DFT results

Crystal & Symmetry & System & Method & Result & experiment \\
\hline
WCo & P6$_{3}$/mmc, #194 & - & r2SCAN & formation enthalpy 0.14 eV/atom & - \\
Li2PtSn & F-43m & - & r2SCAN+rVV10 & modulus of rigidity 34 GPa; elastic modulus 91 GPa & - \\
Hf2BN & P63/mmc & (10-14) surface & r2SCAN & E$_{surf}$ 2.40 J/m^2 & - \\
K14Zn3As6O & R-3 & - & r2SCAN+rVV10 & density ρ 2.46 g/cm^3; energy relative to competing phases 45 meV/atom; energy of cohesion 2.24 eV/atom & - \\
CsBaCa2SnSb & P4/nmm & - & r2SCAN+rVV10 & density ρ 4.05 g/cm^3; energy relative to competing phases 13 meV/atom; energy of cohesion 3.21 eV/atom & - \\
CaPbAl4Si4O16 & P-3 & - & HSE06 & computed VBM–CBM gap 6.01 eV & - \\
Li$_{2}$GdSiO$_{3}$N(010) slab & Cm, #8 & - & r2SCAN & E$_{surf}$ 1.38 J/m^2 & - \\
CdTe & Ima2 & - & r2SCAN+rVV10 & density ρ 5.11 g/cm^3; energy of cohesion 2.34 eV/atom & CdTe (F-43m): density = 5.85 g/cm³ (polycrystal, hot-pressed), cohesive energy = 2.06 eV per atom (heats of formation) \\
Cs2Rb & P42/mnm & - & r2SCAN & K$_{0}$ 2 GPa & - \\
LaPt$_{4}$Hg(10$\bar{1}$0) slab & P6$_{3}$mc, #186 & - & r2SCAN & work function 3.78 eV & - \\
TlNb8P4Se8 & P-6m2 & (0001) surface & r2SCAN+rVV10 & E$_{surf}$ 0.18 J/m^2 & - \\
K$_{2}$LiCrF$_{6}$ & Fm$\bar{3}$m, #225 & - & r2SCAN+U & formation enthalpy -3.18 eV/atom & - \\